At the r2SCAN+D3(BJ) level, the (100) surface of BaIrSnGe (space group P4/nmm) (6.3 Å film) shows a surface energy of 1.00 J/m². At the DFT-LDA level, a sheet of WSnS4 (space group Cm) (3 layers) (remark: doubtful) shows a work function of 6.10 eV.